DFT results

| Compound | Symmetry | Method | Remark | Result |
|---|---|---|---|---|
| orthorhombic SrCaMgAsP | Cmc21, orthorhombic | r2SCAN + SOC | - | intrinsic carrier concentration ni at T = 900 K 7.5e+15 cm⁻³ |
| trigonal CaAl2Ge2 | P-3m1, trigonal | HSE06 + SOC | - | intrinsic carrier concentration ni at T = 300 K 4.3e+19 cm⁻³; intrinsic carrier concentration ni at T = 600 K 6.9e+19 cm⁻³; intrinsic carrier concentration ni at T = 900 K 1.1e+20 cm⁻³ |
| rhombohedral NaInSe2 | R-3m, rhombohedral | r2SCAN + SOC | - | intrinsic carrier concentration ni at T = 900 K 2.8e+16 cm⁻³ |
| tetragonal ErBi2O4Cl | P4/mmm, tetragonal | r2SCAN + SOC | - | intrinsic carrier concentration ni at T = 900 K 1.6e+15 cm⁻³ |
| monoclinic rhodium diantimonide | P21/c, monoclinic | r2SCAN + SOC | The undoped crystal's own electrons and holes change the coefficient by 10 μV/K or more up to 10¹⁹ per cm³ at 300 K, up to 10²⁰ at 600 K and up to 10²⁰ at 900 K, and the second set's often at heavier doping and lower temperature too. Those values, of which some even have their sign reversed, hang on the gap, and on giving electrons and holes the same relaxation time. HSE06 gives these bands a gap of 0.14 eV | intrinsic carrier concentration ni at T = 300 K 3.7e+18 cm⁻³; intrinsic carrier concentration ni at T = 600 K 3.1e+19 cm⁻³; intrinsic carrier concentration ni at T = 900 K 9.6e+19 cm⁻³ |
| triclinic Pb2AuI7 | P-1, triclinic | r2SCAN + SOC | The undoped crystal's own electrons and holes change the coefficient by 10 μV/K or more up to 10¹⁸ per cm³ at 600 K and up to 10¹⁹ at 900 K, and the second set's often at heavier doping and lower temperature too. Those values, of which some even have their sign reversed, hang on the gap, and on giving electrons and holes the same relaxation time. r2SCAN usually makes a gap too narrow. HSE06 gives these bands a gap of 1.29 eV | intrinsic carrier concentration ni at T = 600 K 8.8e+16 cm⁻³; intrinsic carrier concentration ni at T = 900 K 2.8e+18 cm⁻³ |
| tetragonal MgSnSb2 | I-42d, tetragonal | HSE06 + SOC | - | intrinsic carrier concentration ni at T = 600 K 2.7e+15 cm⁻³; intrinsic carrier concentration ni at T = 900 K 1.4e+17 cm⁻³ |
| orthorhombic ordered Hg0.25Zn0.75S | Pmn21, orthorhombic | r2SCAN + SOC | - | intrinsic carrier concentration ni at T = 900 K 6.7e+14 cm⁻³ |
| CdO | Fm-3m | r2SCAN + SOC | The undoped crystal's own electrons and holes change the coefficient by 10 μV/K or more up to 10¹⁹ per cm³ at 300 K, up to 10²⁰ at 600 K and up to 10²¹ at 900 K, and the second set's often at heavier doping and lower temperature too. Those values, of which some even have their sign reversed, hang on the gap, and on giving electrons and holes the same relaxation time. r2SCAN usually makes a gap too narrow. HSE06 gives these bands a gap of 0.88 eV | intrinsic carrier concentration ni at T = 300 K 3.1e+18 cm⁻³; intrinsic carrier concentration ni at T = 600 K 1.7e+19 cm⁻³; intrinsic carrier concentration ni at T = 900 K 4e+19 cm⁻³ |
| half-Heusler TbNiSb | F-43m | r2SCAN + SOC | The undoped crystal's own electrons and holes change the coefficient by 10 μV/K or more up to 10¹⁹ per cm³ at 600 K and up to 10²⁰ at 900 K, and the second set's often at heavier doping and lower temperature too. Those values hang on the gap, and on giving electrons and holes the same relaxation time. In the DFT code and without spin-orbit coupling, HSE06 gives these bands a gap of 0.47 eV | intrinsic carrier concentration ni at T = 300 K 1.3e+16 cm⁻³; intrinsic carrier concentration ni at T = 600 K 2.2e+18 cm⁻³; intrinsic carrier concentration ni at T = 900 K 1.6e+19 cm⁻³ |
| monoclinic Sr3Al2P4 | C2/c, monoclinic | r2SCAN + SOC | - | intrinsic carrier concentration ni at T = 900 K 3.3e+15 cm⁻³ |
| monoclinic BaAg2GeSeS3 | Cm, monoclinic | r2SCAN + SOC | The undoped crystal's own electrons and holes change the coefficient by 10 μV/K or more up to 10¹⁸ per cm³ at 900 K, and the second set's often at heavier doping and lower temperature too. Those values hang on the gap, and on giving electrons and holes the same relaxation time. r2SCAN usually makes a gap too narrow. HSE06 gives these bands a gap of 1.44 eV | intrinsic carrier concentration ni at T = 600 K 4.1e+15 cm⁻³; intrinsic carrier concentration ni at T = 900 K 1.3e+17 cm⁻³ |
| tetragonal ordered InAs0.5P0.5 | P-4m2, tetragonal | HSE06 + SOC | - | intrinsic carrier concentration ni at T = 600 K 2.6e+15 cm⁻³; intrinsic carrier concentration ni at T = 900 K 7.6e+16 cm⁻³ |
| BaPd2P4 | I4/mmm | r2SCAN + SOC | The undoped crystal's own electrons and holes change the coefficient by 10 μV/K or more up to 10²¹ per cm³ at 300 K, up to 10²¹ at 600 K and up to 10²¹ at 900 K, and the second set's often at heavier doping and lower temperature too. Those values hang on the overlap, and on giving electrons and holes the same relaxation time. r2SCAN can close a real gap. HSE06 gives these bands no gap | intrinsic carrier concentration ni at T = 300 K 9.7e+20 cm⁻³; intrinsic carrier concentration ni at T = 600 K 1e+21 cm⁻³; intrinsic carrier concentration ni at T = 900 K 1.2e+21 cm⁻³ |
| rhombohedral Bi3SbTe6 | R-3m, rhombohedral | r2SCAN + SOC | The undoped crystal's own electrons and holes change the coefficient by 10 μV/K or more up to 10¹⁹ per cm³ at 300 K, up to 10²⁰ at 600 K and up to 10²⁰ at 900 K, and the second set's often at heavier doping and lower temperature too. Those values hang on the gap, and on giving electrons and holes the same relaxation time. r2SCAN usually makes a gap too narrow. HSE06 gives these bands a gap of 0.12 eV | intrinsic carrier concentration ni at T = 300 K 1.8e+18 cm⁻³; intrinsic carrier concentration ni at T = 600 K 1.6e+19 cm⁻³; intrinsic carrier concentration ni at T = 900 K 4.3e+19 cm⁻³ |
| SbAs3Se6 | P21/m | r2SCAN + SOC | The undoped crystal's own electrons and holes change the coefficient by 10 μV/K or more up to 10¹⁸ per cm³ at 600 K and up to 10¹⁹ at 900 K, and the second set's often at heavier doping and lower temperature too. Those values, of which some even have their sign reversed, hang on the gap, and on giving electrons and holes the same relaxation time. r2SCAN usually makes a gap too narrow. HSE06 gives these bands a gap of 0.91 eV | intrinsic carrier concentration ni at T = 300 K 1.4e+14 cm⁻³; intrinsic carrier concentration ni at T = 600 K 1.9e+17 cm⁻³; intrinsic carrier concentration ni at T = 900 K 2.8e+18 cm⁻³ |
| orthorhombic Bi2OS2 | Cmc21, orthorhombic | r2SCAN + SOC | The undoped crystal's own electrons and holes change the coefficient by 10 μV/K or more up to 10¹⁸ per cm³ at 900 K, and the second set's often at heavier doping and lower temperature too. Those values hang on the gap, and on giving electrons and holes the same relaxation time. r2SCAN usually makes a gap too narrow. HSE06 gives these bands a gap of 1.29 eV | intrinsic carrier concentration ni at T = 600 K 2.5e+15 cm⁻³; intrinsic carrier concentration ni at T = 900 K 1.5e+17 cm⁻³ |
| tetragonal ordered Hg0.5Cd0.5Te | I-42d, tetragonal | r2SCAN + SOC | The undoped crystal's own electrons and holes change the coefficient by 10 μV/K or more up to 10¹⁸ per cm³ at 300 K, up to 10¹⁹ at 600 K and up to 10¹⁹ at 900 K, and the second set's often at heavier doping and lower temperature too. Those values, of which some even have their sign reversed, hang on the gap, and on giving electrons and holes the same relaxation time. r2SCAN usually makes a gap too narrow. HSE06 gives these bands a gap of 0.48 eV | intrinsic carrier concentration ni at T = 300 K 9.1e+16 cm⁻³; intrinsic carrier concentration ni at T = 600 K 9.6e+17 cm⁻³; intrinsic carrier concentration ni at T = 900 K 3.2e+18 cm⁻³ |
| KSb2 | C2/m | r2SCAN + SOC | The undoped crystal's own electrons and holes change the coefficient by 10 μV/K or more up to 10¹⁹ per cm³ at 600 K and up to 10²⁰ at 900 K, and the second set's often at heavier doping and lower temperature too. Those values, of which some even have their sign reversed, hang on the gap, and on giving electrons and holes the same relaxation time. r2SCAN usually makes a gap too narrow. HSE06 gives these bands a gap of 0.64 eV | intrinsic carrier concentration ni at T = 300 K 3.3e+15 cm⁻³; intrinsic carrier concentration ni at T = 600 K 7.8e+17 cm⁻³; intrinsic carrier concentration ni at T = 900 K 7e+18 cm⁻³ |
| tetragonal BaBi4O6Br2 | I4/mmm, tetragonal | HSE06 + SOC | - | intrinsic carrier concentration ni at T = 300 K 6.7e+18 cm⁻³; intrinsic carrier concentration ni at T = 600 K 3.2e+19 cm⁻³; intrinsic carrier concentration ni at T = 900 K 7.5e+19 cm⁻³ |
| low-temperature dimagnesium nickel tetrahydride | - | r2SCAN + SOC | - | intrinsic carrier concentration ni at T = 900 K 3.4e+15 cm⁻³ |
| half-Heusler LiInSn | F-43m | HSE06 + SOC | - | intrinsic carrier concentration ni at T = 300 K 4.2e+19 cm⁻³; intrinsic carrier concentration ni at T = 600 K 5.6e+19 cm⁻³; intrinsic carrier concentration ni at T = 900 K 8.1e+19 cm⁻³ |
| BiSiTe3 | P-31m | HSE06 + SOC | - | intrinsic carrier concentration ni at T = 300 K 3.4e+15 cm⁻³; intrinsic carrier concentration ni at T = 600 K 3.7e+17 cm⁻³; intrinsic carrier concentration ni at T = 900 K 2.8e+18 cm⁻³ |
| orthorhombic molybdic oxide | Cmcm, orthorhombic | r2SCAN + SOC | - | intrinsic carrier concentration ni at T = 900 K 4.3e+15 cm⁻³ |